compound	symmetry	case	functional	result
ZnBa<sub>2</sub>O<sub>3</sub>	C2/c	O<sub>i</sub> center	r2SCAN, against HSE06's band edges	acceptor transition level relative to the valence band maximum 2.09 eV; depth of the defect's deepest level from the nearer band edge 2.20 eV
RhW	Pmma	(100) slab, slab: large	RPBE	*H<sub>2</sub>O adsorption energy ΔE from RPBE -0.33 eV; *NH<sub>3</sub> adsorption energy ΔE from RPBE -0.70 eV; E<sub>ads</sub>(H<sub>2</sub>O) − E<sub>ads</sub>(NH<sub>3</sub>) (RPBE) 0.38 eV
IrOs<sub>2</sub>	Cmcm	-	r²SCAN	shear elastic modulus 228 GPa; modulus of elasticity 578 GPa
In<sub>8</sub>Zn<sub>7</sub>CdP<sub>8</sub>S<sub>8</sub>	P1	(-412) slab	r²SCAN	surface energy γ 0.58 J m-2
HfNb2Re	Immm	-	r²SCAN	formation energy -0.24 eV atom⁻¹
In<sub>4</sub>K	I4/mmm	-	r2SCAN+rVV10	mass per unit volume 5.66 g/cm³; energy relative to the most stable decomposition products -42 meV atom⁻¹; cohesive energy 2.54 eV atom⁻¹; N(E<sub>F</sub>) 0.23 per eV per atom
AgYBa<sub>2</sub>O<sub>4</sub>	P4/mmm	-	G0W0 with spin-orbit coupling	calculated band-gap energy 3.43 eV
Mg<sub>2</sub>Ca<sub>2</sub>P<sub>3</sub>	C2/m	-	r²SCAN	magnetic moment 0.00 μB per atom